La2Ru3Ge (R-3m) by PBEsol => bulk modulus 145 GPa
tetragonal Mn8Nb3Zr (#115) by r2SCAN => atomic volume 15.1 Å^3/atom
monoclinic Ta4AlK3Si2O17 (#12) by r2SCAN => bulk modulus 220 GPa
VO(OH) (Pna21) by r2SCAN (remark: not an altermagnet) => degree of spin polarisation of a current flowing in the best direction 0.00 %, maximum altermagnetic splitting ΔE_max 0.00 eV, avg. altermagnetic splitting ΔE_avg 0.000 eV
orthorhombic ScCu3O6 (#65) by r2SCAN+U => m_net per magnetic atom (spins free to rotate) 0.00 μB
hexagonal VBaO3 (#194) by r2SCAN => magnetization M 0.20 Bohr magnetons per atom
triclinic RuGa5O4 (#2) by r2SCAN => atomic volume 11.6 Å^3/atom
triclinic Cu5O4 (#2) by r2SCAN+U => highest magnetic moment on any atom 0.62 μB, magnetic polarization J 0.00 T, ferromagnetic stabilization energy relative to the lowest competing magnetic order -39.9 meV per magnetic atom